First-principles data

CaCN2 (space group R-3m), +1.6% biaxial strain in the (0001) plane, other dimensions held by r2SCAN → mean nearest-neighbour distance 1.547 Å, shortest Ca–X distance (X in the first shell) 2.494 Å, longest Ca bond length in the first coordination shell 2.494 Å
ordered Sc₀.₂₅Ga₀.₅Al₀.₂₅N (space group P-42m, No. 111) by PET-OMat-S (machine-learned potential) → lowest ω_opt(Γ) (< 0 if imaginary) 180.0 cm-1, lattice thermal conductivity (κ_xx + κ_yy + κ_zz)/3 at 300 K 54.80 W/(m K), κ_L perpendicular to c at 300 K 57.55 W/(m K), c-axis lattice thermal conductivity at 300 K 49.30 W/(m K), mean phonon thermal conductivity κ_ph at 300 K, excluding phonon-isotope scattering 56.68 W/(m K)